the reaction Ir(C2H4)(acac)* → Ir(C2H4)* + acac* on Ir(100), acac: acetylacetonate
functional: harmonic transition-state theory on r2SCAN+rVV10//rev-vdW-DF2
remark: the same calculation in rev-vdW-DF2 missed its lab check on barriers; the saddle is mainly another motion than the bond's breaking
log₁₀ of the forward rate constant kf (s⁻¹) at 200 °C: 9.8
log₁₀ of the forward rate constant kf (s⁻¹) at 300 °C: 10.3
log₁₀ of the forward rate constant kf (s⁻¹) at 400 °C: 10.7
log10 of the reverse rate constant in s⁻¹ at 300 °C, per site at unit coverages: 8.9

α-quartz SiO2(0001) with 9.7 geminal silanols per nm² after 6.3 OH per nm² were exchanged for Cl, one impact of a neutral 50 eV Ar atom, normal impact, aimed 0.1 Å from the top Si atom, perpendicular distances of the path 1.97 Å to Cl 2.7 Å above the top and 1.32 Å to H 1.7 Å above the top, slab temperature 0 K, depth zero at the host's highest atom, positive into the slab, negative above
functional: r2SCAN molecular dynamics
remark: the total energy wasn't well conserved; one trajectory, not a mean
kinetic energy of the projectile at t = 0.8 fs: 50.01 eV
kinetic energy of the projectile at t = 5 fs: 49.92 eV
kinetic energy of the projectile at t = 9.2 fs: 49.47 eV
kinetic energy of the projectile at t = 13.4 fs: 48.07 eV
kinetic energy of the projectile at t = 17.7 fs: 46.08 eV
kinetic energy of the projectile at t = 22.1 fs: 45.49 eV

surface-bound N,N'-dimethylacetamidinato ligands on Al-terminated Ni2Al3 (10-11), 1.21 nm² cell, Me-amd: N,N'-dimethylacetamidinate
functional: optB88-vdW//rev-vdW-DF2
remark: not checked against measurements
adlayer formation energy per adsorbate at 0.8 nm⁻², from CH4(g), NH3(g) and H2(g): 1.67 eV
adlayer formation energy per adsorbate at 1.7 nm⁻², from CH4(g), NH3(g) and H2(g): 1.69 eV
adlayer formation energy per adsorbate at 2.5 nm⁻², from CH4(g), NH3(g) and H2(g): 1.75 eV
adlayer formation energy per adsorbate at 3.3 nm⁻², from CH4(g), NH3(g) and H2(g): 1.99 eV
adlayer formation energy per adsorbate at 4.1 nm⁻², from CH4(g), NH3(g) and H2(g): 2.61 eV

clean h-La2O3(0001) surface, surface O atom (bonded to 2 La, and to Mo of the adsorbate; 1.0 Å above the adsorbate-free surface's top heavy atom) beside intact adsorbed MoF6, adsorption density 0.83 nm⁻²
functional: r2SCAN ΔSCF on r2SCAN+rVV10 geometries
remark: its lab check passed, but had no case like this; partly dissociated, with a bond stretched by over 18%; the substrate's O line converged slowly; at best metastable, as a reacted form is lower; a bond of the surface opens
initial-state contribution to the substrate-referenced oxygen 1s binding-energy shift: 2.51 eV

Pt2Si (I4/mmm), substrate-free layer, 1.29 nm thick, parallel to the (001) plane, 9 atomic planes thick, silicon outermost on each side
functional: RPBE on rescaled r2SCAN geometries
remark: not checked against measurements
energy per atom relative to the bulk crystal at 0 K (excess atoms referenced to diamond-structure Si): 0.126 eV per atom
excess energy per unit nominal surface area at 0 K with diamond-structure silicon as the reference for surplus atoms: 0.82 J/m^2

Al substituting for Ni at the (111) twin boundary in MnP-type NiSi, most stable site, one solute atom per 1.14 nm²
functional: DFT-r2SCAN
nearest Ni neighbor distance of the Al solute: 2.45 Å
nearest Si neighbor distance of the Al solute: 2.50 Å
site volume of the Al solute from Voronoi tessellation: 14.4 Å^3

a-In-Ga-O (cation ratio In:Ga = 1:5), O atom (bonded to 1 In and 2 Ga at 1.86 to 2.22 Å), defect-free, melt-quenched sample 6
functional: HSE06 on r2SCAN geometries
remark: such values missed their lab check; a learned potential made the glass
electric quadrupole coupling constant C_Q of the O-17 nucleus: 5.01 MHz

a-Ga-Zn-O (cation ratio Ga:Zn = 5:1), Zn atom (bonded to 4 O at 1.96 to 2.07 Å), defect-free, melt-quenched sample 8
functional: HSE06 on r2SCAN geometries
remark: such values missed their lab check; a learned potential made the glass; the sign means little, as η is near 1
⁶⁷Zn quadrupolar coupling constant C_Q: -18.1 MHz

elementary step AlClF* + * → AlCl* + F* on NiAl(100) with Al termination
functional: harmonic transition-state theory on rev-vdW-DF2
remark: this method missed its lab check on barriers
log₁₀ of the forward rate constant kf (s⁻¹) at 200 °C: 8.9
log₁₀ of the forward rate constant kf (s⁻¹) at 300 °C: 9.6
log₁₀ of the forward rate constant kf (s⁻¹) at 400 °C: 10.1
log10 of the reverse rate constant in s⁻¹ at 300 °C, per site at unit coverages: 5.6

hydroxylated α-Al2O3(0001) surface bearing 15.3 bridging OH per nm², reaction O-H* + SiMe(NMe2)3 → O-SiMe(NMe2)2* + HNMe2 (first ligand exchange), in-plane supercell area of 1.37 nm²
functional: r2SCAN+rVV10
TS bond length of the new H-N bond: 1.03 Å
TS bond length of the new Si-O bond: 1.93 Å
saddle-point distance R(O···H) of the bond broken in the reaction: 2.07 Å
saddle-point distance R(Si···N) of the bond broken in the reaction: 1.92 Å

a free-standing (111) film of 5 cation layers cut from cubic (Fm-3m) HfO2, with 2 H2O taken up on each face per 44 Å² cell
functional: r2SCAN+rVV10
remark: not checked against measurements; the film left that phase as it relaxed, and what it became depends on the search; sensitive to the arrangement of H
average bond distance in metal layer 1 counting from the face with the higher vacuum energy: 2.107 Å
average bond distance in metal layer 2 counting from the face with the higher vacuum energy: 2.109 Å
average bond distance in metal layer 3 counting from the face with the higher vacuum energy: 2.107 Å
average bond distance in metal layer 4 counting from the face with the higher vacuum energy: 2.104 Å
average bond distance in metal layer 5 counting from the face with the higher vacuum energy: 2.105 Å

adsorbate-free GaAs(110), etch step *AsH2 + *AsH → *As + AsH3(g) (AsH3 forming from AsH2 and a neighbouring AsH; once the site has reacted with 3 HBr), simulation cell of 1.35 nm²
functional: transition-state theory on HSE06-D3(BJ)//r2SCAN+rVV10
remark: not checked against measurements; the initial surface may have a lower form; the products lie above the transition state
barrier-crossing rate constant at 25 °C, expressed as log10(k/s⁻¹): 4.0
barrier-crossing rate constant at 250 °C, expressed as log10(k/s⁻¹): 7.6
barrier-crossing rate constant at 600 °C, expressed as log10(k/s⁻¹): 9.6

non-crystalline In–Ga–Zn oxide with [In]:[Ga]:[Zn] = 1:2:1, O atom (bonded to 1 In and 2 Ga; 3.82 Å from the defect) at an O vacancy holding one H (charge -1; as H on metal; the missing O was bonded to 1 In, 1 Ga and 1 Zn; nearest metals Zn at 1.7 Å, Ga at 1.9 Å, In at 2.6 Å, Ga at 3.0 Å and Ga at 3.4 Å)
functional: LAK on r2SCAN geometries
remark: such values missed their lab check; a learned potential made the glass; it may ionize in a larger cell; metals trap two of the electrons, and in HSE06 such forms are almost never as stable as charge +1
electric quadrupole coupling constant C_Q of the O-17 nucleus: 5.40 MHz

wurtzite AlN (P63mc), B on Al's site next to interstitial N, charge +1, spin 1, about Cs symmetry, nucleus: N with 1 B at 1.61 Å and 3 Al at 1.90 to 1.96 Å, 2.45 Å from the atom with the most spin, mean of 2 alike
functional: DFT-HSE06
remark: the ground state is unsure
¹⁴N HFC principal value Aii (lowest in magnitude): 3.56 MHz
principal component of A(¹⁴N) with the second-largest magnitude: 3.58 MHz
A(¹⁴N) principal value (largest in magnitude): 7.25 MHz
core-polarization correction to the ¹⁴N Fermi-contact hyperfine coupling: -0.97 MHz

4H-SiC, complex of a N interstitial and a N interstitial (N_i–N_i), 4H polytype, charge -2, on the C site with 4 Si at 1.88 to 1.90 Å, atom: C with 2 N at 1.44 Å and 2 Si at 1.82 Å, 1.4 Å from the defect
functional: r2SCAN ΔSCF
remark: such values missed their lab check
carbon 1s core-electron binding energy minus its value at the same site in the defect-free lattice: 0.45 eV
C 1s core-level binding energy shift relative to the average over C sites in the perfect crystal: 0.43 eV
C 1s initial-state CLS vs. the equivalent site in defect-free bulk: 0.13 eV
final-state contribution to the C 1s core-level shift relative to the same site in the perfect crystal: 0.32 eV

wurtzite AlN alloyed with Mg and Si at 16.7% and 16.7% of the cation sites, respectively, film orientation (0001), biaxial strain +3%, one Al32Mg8Si8N48 SQS, switching path: uniform, via layered hexagonal
functional: DFT (LDA)
remark: the same calculation in r2SCAN+rVV10 missed its lab check; real films switch at far lower fields
forward intrinsic coercive field (maximum-slope estimate from the switching path): 22.8 MV/cm
backward intrinsic coercive field (maximum-slope estimate from the switching path): 22.8 MV/cm

rock-salt MgO supercell with 8 of its 16 Mg atoms replaced by Be, space group I41/a, lowest-energy configuration sampled, fully relaxed at zero pressure
functional: r2SCAN+rVV10
remark: not checked against measurements; the rock-salt cell is probably only metastable; the rock-salt cell is far from its ideal form
effective co-ordination number of beryllium: 4
maximum beryllium offset with respect to its site in the ideal structure: 1.25 Å
maximum oxygen offset with respect to its site in the ideal structure: 1.45 Å

monoclinic Ga2O3, complex of Ca on the Ga site and Cl on the O site (Ca_Ga–Cl_O), charge +2, spin 1, on the Ga site with 4 O at a mean 1.84 Å and the O site with 3 Ga at a mean 1.91 Å, about C1 symmetry, nucleus: Ga with 6 O at 1.88 to 2.07 Å, 3.89 Å from the atom with the most spin
functional: PBEsol on HSE06 geometries
remark: the isotropic part lacks core polarization
⁶⁹Ga isotropic hyperfine coupling: -35.4 MHz
b(⁶⁹Ga) (axial hf term, A∥ = a + 2b): -0.31 MHz

PdSi (Pnma), substrate-free layer, 0.69 nm thick, parallel to the (010) plane, number of atomic layers N = 4
functional: RPBE on rescaled r2SCAN geometries
remark: this method missed its lab check on elements' work functions
work function: 4.48 eV

gaseous Hf(GeH3)Cl3, name: trichloro(germyl)hafnium
functional: G0W0@ωB97X-D3(BJ)//ωB97X-D3(BJ)
remark: not checked against measurements
vertical ionization energy from occupied level 1 (counted from the HOMO, degenerate levels as one): 9.8 eV
vertical ionization energy from occupied level 2 (counted from the HOMO, degenerate levels as one): 12.0 eV
vertical ionization energy from occupied level 3 (counted from the HOMO, degenerate levels as one): 12.3 eV
vertical ionization energy from occupied level 4 (counted from the HOMO, degenerate levels as one): 12.7 eV
vertical ionization energy from occupied level 5 (counted from the HOMO, degenerate levels as one): 13.0 eV
vertical ionization energy from occupied level 6 (counted from the HOMO, degenerate levels as one): 13.6 eV

P vacancy near the Al2O3/In-terminated InP(001) interface, 2.0 Å into the InP from interface 1, the upper cation-terminated (001) face of InP against Al2O3, site bonded to 4 In
functional: DFT-HSE06
remark: one site in one model
total spin magnetization in charge state +3: 0.00 Bohr magnetons
minimum In–In distance across the vacancy (q = +3): 4.98 Å

reaction Ru(C6H6)* → Ru(cyclo[CCHCHCHCHCH])* + H* on Ru(10-15)
functional: harmonic transition-state theory on RPBE//rev-vdW-DF2
remark: an adsorbate's ring lies on the surface, and has nearly left its metal; the barrier may be too low, as DFT didn't follow the whole path
log10 of the reverse rate constant in s⁻¹ at 300 °C, per site at unit coverages: 4.9

bare Al(111) surface, ordered monolayer of the phosphonic acid C4H11O3P (R-PO(OH)2 → RPO3* + H2, R = butyl), 2-molecule cell, 4.15 molecules/nm²
functional: optB88-vdW on rev-vdW-DF2 geometries
remark: not checked against measurements; a thicker slab binds a little more weakly
grafting energy per molecule from the vapour onto the ungrafted surface (favourable when negative): -3.80 eV

atomic O adsorbed on Al/Cu-terminated η2-CuAl(001) (axes b < c < a)
functional: r2SCAN+rVV10//rev-vdW-DF2
remark: the same calculation in rev-vdW-DF2 missed its lab check
energy of formation from H2O(g) and H2(g): -1.16 eV

amorphous Si2N2O with 1.7 NH2, 3.4 OH and 3.4 NH per nm², reaction NH2* + H2O → OH* + NH3 (surface group's replacement), in-plane supercell area of 1.18 nm²
functional: r2SCAN+rVV10
remark: its edge-sharing tetrahedra may be unusually reactive; one patch of a glass that a learned potential made
post-reaction bond distance R(Si-O) of the newly formed bond: 1.62 Å

non-crystalline In–Ga–Zn oxide with [In]:[Ga]:[Zn] = 2:3:1, O atom (bonded to 3 In; 2.57 Å from the defect) at an O vacancy (charge +2; the missing O was bonded to 1 In and 2 Ga; nearest metals Ga at 1.9 Å, In at 2.0 Å, Ga at 2.2 Å, In at 2.9 Å and Ga at 3.6 Å)
functional: DFT-r2SCAN
remark: not checked against measurements; a learned potential made the glass; includes a lasting rearrangement of the glass; without the cell's charged background, about 0.2 eV higher per unit of positive charge; with the core hole its sign may differ
initial-state O 1s core-level shift (CLS) from the mean O binding energy in the defect-free film: -0.16 eV
O 1s binding energy shift without final-state effects, relative to the same atom in the absence of the defect: 0.17 eV

non-crystalline In–Ga–Zn oxide with [In]:[Ga]:[Zn] = 1:3:2, O atom (bonded to 1 In and 2 Ga at 1.81 to 2.17 Å), defect-free, melt-quenched sample 6
functional: DFT-r2SCAN
remark: such values missed their lab check; a learned potential made the glass
electric quadrupole coupling constant C_Q of the O-17 nucleus: 4.83 MHz
ηQ: 0.14

bare Co(0001), surface Co atom (bonded to 9 Co, and to Si of the adsorbate; level with the adsorbate-free surface's top heavy atom; one of 3 alike) beside the adsorbed product of the step SiHMe3 → SiMe3* + H*, coverage 1.19 per nm²
functional: r2SCAN ΔSCF on r2SCAN+rVV10 geometries
remark: its lab check passed, but had no case like this; the product may have lower forms; about the mean of a spin-split line
XPS chemical shift of Co 2p3/2 from the substrate component: -0.07 eV
initial-state contribution to the substrate-referenced cobalt 2p3/2 binding-energy shift: -0.12 eV
final-state component of the Co 2p3/2 CLS (referenced to the substrate line): 0.05 eV

(0001)-oriented β-Si3N4 with 6.0 NH2 and 6.0 NH surface species per nm², band of the symmetric N-H stretch of hydrogen-bonded NH2 bonded to Si (one mode per cell) at the reacting site after the step Ru(chd)(CO)3 → Ru(chd)(CO)2* + CO (chd = 1,3-cyclohexadiene), in-plane cell area of 1.5 nm²
functional: r2SCAN+rVV10
remark: such values missed their lab check in r2SCAN+rVV10; the product may have lower forms
harmonic frequency: 3538 1/cm
harmonic frequency with H replaced by D: 2557 1/cm

h-BN (P63/mmc), Si on B's site next to a vacancy of B, at the measured lattice, charge -1, spin 1/2, about C1 symmetry, nucleus: N with 2 B at 1.40 Å, with the most spin
functional: r2SCAN on HSE06 geometries
remark: in a test radical the isotropic part was over 25% off the all-electron value
¹⁴N Fermi contact hyperfine constant: 110 MHz
dipolar hyperfine coupling T of ¹⁴N (A∥ = A_iso + 2T): 29.6 MHz

an O vacancy with 2 N in place of 2 O beside it near the interface of amorphous HfO2 on amorphous In2O3, 2.0 Å into the amorphous HfO2 from interface 1
functional: DFT-r2SCAN
remark: one site in one model; a metastable level in HSE06; the defect moves or rebonds away from this site; a nearby site is lower; a lower state of another sort isn't counted; includes a wider rearrangement of the stack; an unsure charge correction; the same calculation in HSE06 missed its lab check
(+6/+5) charge transition level above the VBM of amorphous In2O3: 0.96 eV

rock salt ZnO with Li on 4.17% of the cation sites and B on 4.17% of the cation sites, stress-free, one quasi-random Zn44Li2B2O48 cell
functional: r2SCAN+rVV10
remark: not checked against measurements
lattice parameter a: 4.253 Å